DFT results

RPBE gives L12 YPd<sub>3</sub>(111) surface (slab: large) an adsorption energy of O by RPBE of 0.30 eV.

RPBE gives orthorhombic LaNiGe<sub>2</sub>(131) surface in Cmcm, #63 an adsorption energy of O by RPBE of -0.96 eV.

RPBE predicts that rhombohedral In<sub>2</sub>Al<sub>2</sub>C(0001) surface in R-3m, #166 has an adsorption energy of O by RPBE of 0.47 eV.

RPBE predicts that orthorhombic IrPt<sub>3</sub>Si<sub>2</sub>(010) surface in Pmn2<sub>1</sub>, #31 has an adsorption energy of O by RPBE of 0.73 eV.

RPBE gives spinel MnRh<sub>2</sub>O<sub>4</sub>(111) surface an adsorption energy of O by RPBE of 0.95 eV, an adsorption energy of CO by RPBE of -2.15 eV and an adsorption energy of O less that of CO by RPBE of 3.11 eV.

RPBE gives cubic Pd<sub>27</sub>Te<sub>5</sub>(110) surface in F-43m, #216 an adsorption energy of O by RPBE of 1.39 eV, an adsorption energy of CO by RPBE of -1.66 eV and an adsorption energy of O less that of CO by RPBE of 3.05 eV.